Q: What does RPBE ΔSCF on r²SCAN+rVV10 geometries give for a surface Ru atom (bonded to 9 Ru, and to Cl and Hf of the adsorbate; level with the adsorbate-free surface's top heavy atom) beside intact adsorbed HfCp2Cl2 on clean (0001) surface of ruthenium (adsorbed at a surface density of 0.99 × 10¹⁴ per cm²) (remark: its lab check passed, but had no case like this; partly dissociated, with a bond stretched by over 18%)?
A: The core-level Ru 3d5/2 binding energy (from the Fermi level, calibrated to one measured line) is 279.80 eV and the core-level Ru 3d5/2 binding-energy shift (relative to the substrate's own line) is -0.20 eV.

Q: What does r²SCAN ΔSCF give for the nearest metal to an H on metal at interstitial H (charge -1) in a-InGaO (In:Ga = 1:2) (remark: not checked against measurements; a learned potential made the glass; some sites include a lasting rearrangement of the glass; most sites probably have a lower form)?
A: The scatter (1σ) of the core-level Ga 2p binding-energy shift (over 22 sites where that is Ga) is 0.22 eV and the scatter (1σ) of the core-level In 3d binding-energy shift (over 10 sites where that is In) is 0.31 eV.

Q: What does RPBE on rescaled r²SCAN geometries give for He diffusing interstitially in Ti in P63/mmc, no. 194 (remark: not checked against measurements)?
A: The migration barrier for diffusion within the (001) plane (without zero-point energy) is 0.30 eV and the migration barrier for diffusion within the (001) plane (with zero-point energy from r2SCAN) is 0.24 eV.

Q: What does HSE06 on r²SCAN geometries give for As on Ge's site at the Lomer edge dislocation in Ge in Fd-3m (Burgers vector 1/2⟨110⟩, line along ⟨110⟩, glide plane (001), core structure: 5/7 ring, one defect per 16.1 Å of line) (remark: the same calculation in r2SCAN missed its lab check in Si; an electronic state is unsure; the crystal between the cell's cores is strongly sheared)?
A: The binding energy to the dislocation (positive if they attract, charge +1) is 0.47 eV.

Q: What does r²SCAN ΔSCF on r²SCAN+rVV10 geometries give for an O atom (in C10H14InO4; bonded to C and In; one of 4 alike) of the adsorbed product of the step O-H* + In(acac)3 → O-In(acac)2* + Hacac on hydroxylated wurtzite ZnO(0001) with a bridging OH density of 5.6 × 10¹⁴ cm⁻² (adsorbed at a surface density of 0.92 × 10¹⁴ per cm²) (remark: its lab check passed, but had no case like this; the slab has an unscreened polarization field; the slab's own field lowers the top's lines by roughly 0.2 eV against the substrate's; the product may have lower forms)?
A: The core-level O 1s binding energy (from the vacuum level of the adsorbate-free surface, calibrated to one measured line) is 535.24 eV, the core-level O 1s binding-energy shift (relative to the substrate's own line) is 1.96 eV and the initial-state part of the O 1s shift (relative to the substrate's own line) is 0.98 eV.

Q: What does ωB97M-V//r²SCAN+rVV10 give for the reaction H* + H* → H2(g) (recombinative desorption) at two bonded surface atoms (In-H and N-H) on otherwise clean GaN(10-10) (1.32 nm² cell) (remark: not checked against measurements)?
A: The reaction energy (to the separated products) is 2.47 eV.

Q: What does r2SCAN give for Te on As's site next to a vacancy of As in zinc-blende GaAs in F-43m (net spin 0 μB at charge +2 and 1 μB at charge +1) (remark: one charge is never the lowest (negative U); one vibration describes it poorly; such barriers missed their lab check, and real ones can be far lower)?
A: The Marcus capture barrier (electron capture at charge +2) is 0.01 eV, the classical capture barrier from the configuration-coordinate curves (hole capture at charge +1) is 0.00 eV and the Marcus capture barrier (hole capture at charge +1) is 0.00 eV.

Q: What does LAK with a full core hole on r²SCAN geometries give for an O atom (neighbours Ga at 1.85 Å (which has 5 O), Ga at 1.87 Å (5 O), Ga at 1.99 Å (5 O)) in amorphous 1:4:1 indium-gallium-zinc oxide (melt-quench model no. 5, without defects, 1 eV smearing, energy calibration from the experimental ZnO peak position) (remark: not checked against measurements; a learned potential made the glass)?
A: The peak cross-section of the O K-edge absorption (1st of 3 peaks) is 0.98 Mb, the peak cross-section of the O K-edge absorption (2nd of 3 peaks) is 1.03 Mb and the peak cross-section of the O K-edge absorption (3rd of 3 peaks) is 0.82 Mb.

Task: estimate the r2SCAN result for an N atom (bonded to 6 Ti at 2.11 to 2.27 Å; bonded to the added Ti; in the electrode's outer plane) at Ti on Al's site (2.2 Å into the amorphous Al2O3 from the electrode's outer plane) in a stack of TiN(001)/a-Al2O3/TiN(001) stack with 5.2 extra O atoms per nm² (remark: one small model of the interface; the stack has a lower, rebuilt form).
Answer: Bader charge of N (ground state) -1.73 e

Task: estimate the r²SCAN+rVV10 result for monoclinic (P21/c) Hf0.5Zr0.5O2 with Al on 9.38% of the cation sites and V on 9.38% of the cation sites (stress-free, one quasi-random Hf13Zr13Al3V3O64 cell) (remark: not checked against measurements).
Answer: mean optical permittivity 4.88

Task: estimate the HSE06 result for Zr on the Si site neighboring S on the O site in α-quartz SiO2 (spin magnetic moments of 0 and 1 μB in charge states +2 and +1, respectively, metastable in charge state +1) (remark: it has rearranged away from the named sites; a lower electronic state was found; the carrier changes its orbital on the way; one vibration describes it poorly; such barriers missed their lab check, and real ones can be far lower).
Answer: Marcus capture barrier (electron capture at charge +2) 0.74 eV, classical capture barrier from the configuration-coordinate curves (hole capture at charge +1) 0.61 eV and Marcus capture barrier (hole capture at charge +1) 0.21 eV

Task: estimate the LC-ωPBE-D3(BJ)/SMD//B3LYP-D4 result for water attack on cluster-modeled Al2O3 (Al(OH)F(H2O)-OAl(OH)2(H2O)) with Al-O bond rupture in aqueous solution (+3 explicit H2O, pure H2O, hydrolysis) (remark: this method missed its lab check; the metal has fewer neighbors than in many solids, so may react far more easily than its film; the metal may hold too few waters; ωB97M-V's barriers on metals are below measured ones; forms with a further bridge, which can be much lower, were left out).
Answer: Gibbs energy barrier at 25 °C (largest rise from the reactants or any minimum reached first) 43.4 kJ/mol and log10 of the Eyring rate per bond in s⁻¹ (25 °C, in pure water) 5.2

Q: What does r2SCAN give for B substituting for Si at the coincidence interface of Pnma NiSi(010) with Ta-terminated WC-type TaN(0001) (one solute atom per 1.42 nm², matched at 5:19 surface cells, rotated by 7.4°, TaN strained by 3.5% and -3%) (remark: not checked against measurements; an idealized interface, with no sites tried inside the TaN; the host has moments that may be an artifact; the conductor would break within itself first)?
A: The free-surface segregation energy from a substitutional site in bulk NiSi (negative if bound) (solute on the NiSi fracture surface) is -0.76 eV.

Q: What does r²SCAN + Boltzmann transport with a constant mean free path give for CaCu9Cd2 in P4/mbm (r2SCAN structure) (remark: this method missed its lab check)?
A: The apparent carrier density from the size of the mean Hall coefficient at 295 K is 5.71 ×10²² cm⁻³ and the Hall mobility at 295 K per nm of mean free path is 0.983 cm²/(V s).

Q: What does BEEF-vdW on rev-vdW-DF2 geometries give for an ordered monolayer of the alcohol C8H18O (R-OH → RO* + H*, R = octyl, H* on a surface anion) on bare tetragonal SrTiO3(001), SrO-ended (grafting density 3.3 molecules/nm², 1 per simulation cell) (remark: not checked against measurements)?
A: The reaction energy per molecule (from the uncoated surface and the gas, negative if favourable) is -1.60 eV.

Q: What does PBEsol on r²SCAN geometries give for W in an interstitial position in Ni2Si in Pnma, no. 62 (remark: not checked against measurements; it pushes an atom of Ni off its site)?
A: The solution energy (against bulk W) is 4.53 eV.